Within r2SCAN with HSE06 band edges, the point defect V_S in MgS (R3m, no. 160) (3a site (0, 0, 0.31), most favorable growth conditions for the defect) is found to have a formation energy with Fermi level at valence band top (charge +2) of -3.35 eV, a formation energy with Fermi level at valence band top (charge +1) of -0.93 eV, a formation energy with Fermi level at valence band top (charge 0) of 1.53 eV, a formation energy with Fermi level at valence band top (charge -1) of 6.01 eV and a formation energy with Fermi level at valence band top (charge -2) of 11.19 eV.

The point defect V_Ca in CaIn2P2 (P6_3/mmc, no. 194) (Δμ at the growth limit of lowest defect ΔHf) was studied in r2SCAN with HSE06 band edges (remark: further charges may be stable), where its formation energy with Fermi level at valence band top (charge -2) equals 1.47 eV.